Calculated properties

[HSE06] CaAl₂C₂ (space group P-3m1, #164): calculated smallest direct gap = 2.78 eV
[HSE06] InAlSi2Se6 (space group P4/mbm): calculated smallest direct gap = 1.60 eV
[HSE06] Cs₄Ni₂Te₅S (space group P1, #1): calculated smallest direct gap = 1.56 eV, calculated band gap including spin-orbit coupling = 1.54 eV
[HSE06] Cu₂Th₃S₇ (space group P1, #1): calculated smallest direct gap = 2.60 eV, calculated band gap including spin-orbit coupling = 2.55 eV